First-principles data

1. InGaZnO<sub>4</sub> (IGZO) (space group P2/m, No. 10), gallium-site cobalt (CoGa), cation-ordered cell, M = 4 μB at charge 0, M = 3 μB at charge -1: r2SCAN meta-GGA (remark: this method missed its lab check) acceptor ionization energy (-/0) 1.55 eV, charge-state transition level (-/0) under the CBM 0.24 eV
2. ferroelectric LN (space group R3c, No. 161), niobium-site sodium (NaNb): HSE06 hybrid DFT (remark: the host's gap is unsure) charge-state transition level (0/+) referenced to the VBM 1.78 eV, donor ionization energy (0/+) 3.45 eV, charge-state transition level (4-/0) referenced to the VBM 2.00 eV, charge-state transition level (4-/0) under the CBM 3.23 eV